First-principles data

| Compound | System | Theory | Remark | Result |
|---|---|---|---|---|
| the gas-phase reaction Al(dmap)Cl2 → Al(CH3NCH2CH(CH3)O)Cl2 + CH3 | dmap: 1-dimethylamino-2-propoxide | RPBE//PBE0-D3(BJ) | not checked against measurements | reaction enthalpy at 298 K 252.4 kJ/mol |
| gas-phase reaction BH2(tBu) → BH3 + Me2C=CH2 | - | ωB97M(2)//PBE0-D3(BJ) | not checked against measurements | reaction enthalpy at 298 K 114.6 kJ/mol |
| homogeneous gas reaction in which MoO2Br2 and Si2H6 swap ligands to yield MoH(O)2Br and SiH3SiH2Br | - | CCSD(T)//ωB97X-D3(BJ) | not checked against measurements | reaction enthalpy at 298 K 53.3 kJ/mol |
| gas-phase silylation Rh(hfac)(CO)2 + SiH4 → Rh(SiH3)(CO)2 + Hhfac | Hhfac: hexafluoroacetylacetone (enol), hfac: hexafluoroacetylacetonate | ωB97M-V//ωB97X-D3(BJ) | not checked against measurements | reaction enthalpy at 298 K 112.8 kJ/mol; Gibbs energy of reaction at 100 °C and 1 bar 88.6 kJ/mol; Gibbs energy of reaction at 200 °C and 1 bar 81.9 kJ/mol; Gibbs energy of reaction at 300 °C and 1 bar 75.1 kJ/mol; Gibbs energy of reaction at 400 °C and 1 bar 68.4 kJ/mol |
| gas-phase reaction Hf(CH3O)3Cp + SiF(OH)(OSiH3)2 → Hf(OSiF(OSiH3)2)(CH3O)2Cp + CH3OH | second reactant: a molecular model of a silanol beside a fluoride; surface modeled: silica | r²SCAN-D4//ωB97X-D3(BJ) | not checked against measurements | reaction enthalpy at 298 K -34.9 kJ/mol |
| homogeneous gas reaction in which WOCl4 and AlI3 swap ligands to yield WOCl3I and AlClI2 | - | CCSD(T)//ωB97X-D3(BJ) | not checked against measurements | reaction enthalpy at 298 K -4.8 kJ/mol |
| protolytic elimination of C2H6 from Zn(C2H5)2 + HCOOH to form Zn(C2H5)(HCOO) in the gas phase | - | PBE0-D3(BJ)//ωB97X-D3(BJ) | - | reaction enthalpy at 298 K -130.7 kJ/mol |
| the gas-phase reaction Rh(Me-amd)(cod) + NH3 → Rh(NH2)(cod) + HMe-amd | Me-amd: N,N'-dimethylacetamidinato, cod: 1,5-cyclooctadiene | PBE0-D3(BJ) | not checked against measurements | reaction enthalpy at 298 K 134.1 kJ/mol; reaction entropy at 298 K and 1 bar 44 J/(mol K) |
| the gas-phase reaction Si3H8 + NH3 → SiH2(SiH3)(NH2) + SiH4 | - | ωB97M-V//PBE0-D3(BJ) | not checked against measurements | reaction enthalpy at 298 K -38.7 kJ/mol; Gibbs energy of reaction at 298 K and 1 bar -39 kJ/mol; Gibbs energy of reaction at 500 K and 1 bar -40 kJ/mol; Gibbs energy of reaction at 700 K and 1 bar -41 kJ/mol |
| gas-phase reaction CH2CCHCCH → CHCCHCCH + H | - | r²SCAN+rVV10//PBE0-D3(BJ) | not checked against measurements | reaction enthalpy at 298 K 339.1 kJ/mol |
| gas-phase reaction Al(CH3CH(CH2)CH3)F2 → Al(CH3CHCH2)F2 + CH3 | - | r²SCAN+rVV10//PBE0-D3(BJ) | not checked against measurements | reaction enthalpy at 298 K 298.5 kJ/mol |
| gas-phase reaction SnMe(NMe2)3 + HF → SnMeF(NMe2)2 + HNMe2 | - | r²SCAN-D4//PBE0-D3(BJ) | not checked against measurements | reaction enthalpy at 298 K -78.1 kJ/mol |
| gas-phase reaction AsH2(iPr) → AsH + C3H8 | - | CCSD(T)//PBE0-D3(BJ) | not checked against measurements | reaction enthalpy at 298 K 124.3 kJ/mol |
| the gas-phase reaction Zr(N(CH3)2)4 + cyclo[NHSiH2NHSiH2] → Zr(cyclo[NSiH2NHSiH2])(N(CH3)2)3 + HN(CH3)2 | second reactant: a molecular model of a silazane ring of two Si; surface modeled: silicon nitride | ωB97M-V//ωB97X-D3(BJ) | not checked against measurements; a structure keeps a stray imaginary mode | reaction enthalpy at 298 K -31.6 kJ/mol; Gibbs energy of reaction at 100 °C and 1 bar -33.3 kJ/mol; Gibbs energy of reaction at 200 °C and 1 bar -33.7 kJ/mol; Gibbs energy of reaction at 300 °C and 1 bar -33.9 kJ/mol; Gibbs energy of reaction at 400 °C and 1 bar -34.1 kJ/mol |
| gas-phase reaction Al(N(CH3)2)2(Me-amd) → Al(N(CH3)2)(Me-amd) + N(CH3)2 | Me-amd: N,N'-dimethylacetamidinate | ωB97M-V//PBE0-D3(BJ) | not checked against measurements | reaction enthalpy at 298 K 405.9 kJ/mol |
| gas-phase reaction CH2NH → CH2N + H | - | optB88-vdW//PBE0-D3(BJ) | - | reaction enthalpy at 298 K 360.0 kJ/mol |
| TiF4 + SiH2Cl2 → Ti(SiHCl2)F3 + HF (silylation, gas phase) | - | r²SCAN-D4//ωB97X-D3(BJ) | not checked against measurements | reaction enthalpy at 298 K 207.1 kJ/mol |
| gas-phase addition Nb((CH3)3CN)(N(CH3)2)3 + H2 → NbH((CH3)3CNH)(N(CH3)2)3 | - | PW6B95-D3(BJ)//ωB97X-D3(BJ) | not checked against measurements | reaction enthalpy at 298 K 35.5 kJ/mol |
| homogeneous gas reaction in which AlF3 and Zn(C2H5)2 swap ligands to yield Al(C2H5)F2 and Zn(C2H5)F | - | CCSD(T)//ωB97X-D3(BJ) | not checked against measurements | reaction enthalpy at 298 K 65.8 kJ/mol |
| gas-phase reaction GeMe3(nPr) → GeHMe3 + propene | - | ωB97M(2)//PBE0-D3(BJ) | not checked against measurements | reaction enthalpy at 298 K 107.4 kJ/mol |
| gas-phase ligand exchange Ru(EtCp)(dmpd) + AlH3 → RuH(dmpd) + AlH2(EtCp) | dmpd: 2,4-dimethylpentadienyl | PBE0-D3(BJ)//ωB97X-D3(BJ) | not checked against measurements | reaction enthalpy at 298 K 205.6 kJ/mol |
| the gas-phase reaction ZrCl3(OEt) → ZrCl3(OH) + C2H4 | - | ωB97M(2)//PBE0-D3(BJ) | not checked against measurements | reaction enthalpy at 298 K 76.9 kJ/mol |
| gas-phase reaction ZnH(tBu) → ZnH2 + Me2C=CH2 | - | CCSD(T)//PBE0-D3(BJ) | not checked against measurements | reaction enthalpy at 298 K 81.8 kJ/mol |
| gas-phase reaction Al(EtCp) → Al + EtCp | - | r²SCAN+rVV10//PBE0-D3(BJ) | not checked against measurements | reaction enthalpy at 298 K 374.7 kJ/mol |